Calculated properties

Compound; Space group; Case; Method; Remark; Result; observed
monoclinic Ga4PAs3; Cm, no. 8; (010) face, 8.0 Å thin film; MS2; -; ionization potential 5.3 eV; -
monoclinic W2NbS4Se2; Cm, no. 8; chlorine at the sulfur position (site 3 of 4), 25% Cl doping; PBE+D3(BJ); -; "lattice constant a 12.60 Å; lattice constant b 3.240 Å; lattice constant c 9.641 Å; mean distance from the doped site to its 3 nearest neighbours 2.493 Å; change in volume per atom 1.342 %"; -
half-Heusler TiCoSb; -; (110) face, 12.5 Å thin film; WC; -; electron affinity 4.1 eV; -
rhombohedral In2Te3; R-3m, no. 166; 2D sheet, 3 ML; LDA (VWN)+SOC; -; density of states within about 0.2 eV of the Fermi level 0.345 states/eV per atom; -
cubic Fe; Fm-3m, no. 225; (111) face, 5.9 Å thin film; PBE; doubtful: it includes the strain energy of another functional's geometry; surface energy 2.6 J/m²; Fe (phase not stated): mean surface energy = 2.1 J/m² (generally measured just below melting point)
monoclinic Hg3BiSbS2Cl8; Cm, no. 8; -; r2SCAN0+D4; doubtful: it includes the strain energy of another functional's geometry; energy of mixing from Hg3Bi2S2Cl8 and Hg3Sb2S2Cl8 in the C2/m structure 0.263 meV/atom; -
tetragonal WMoCuAl5; P4/mmm, no. 123; -; PET-MAD-S 1.6 (machine-learned potential); -; bulk modulus 152 GPa; -
CdI2-type HfSe2; -; 2D sheet, 2 ML; PBE; -; electron affinity 5.0 eV; -
hexagonal WMoSe2Te2; P-6m2, no. 187; neutral antisite selenium on the tungsten sublattice, 24-atom cell, chemical potentials of the pure elements; PET-MAD-S 1.6 (machine-learned potential); doubtful: it includes the strain energy of another functional's geometry; defect formation energy 3.7 eV; -
Fe2Co5; -; (100) film, about 8 Å thick ({310} on the underlying cubic axes), with Ru for the outermost Fe; RPBE; -; net moment 1.8 μB per atom; -
orthorhombic WVO4; Cmmm, no. 65; (010) face, 13.7 Å thin film; WC; -; "density of states within about 0.2 eV of the Fermi level 0.487 states/eV per atom; spin polarisation near the Fermi level 47.11 %; largest spin moment on one atom 1.724 μB"; -
orthorhombic SrHfSb2Te2; Pmm2, no. 25; neutral antisite strontium on the tellurium sublattice (9-fold site), (100) biaxial strain ε = -0.75% (indexed on the ordered crystal's axes), 24 atoms per cell; PBEsol; -; theoretical gap between filled and empty levels 0.000 eV; -